First-principles data

compound; symmetry; system; method; near-Fermi-level density of states (DOS, window half-width ≈ 0.4 eV) [states/eV per atom]
Ti5Mo2C3N4; Cm; +3% biaxial strain in the (001) plane; DFT (PBE); 0.439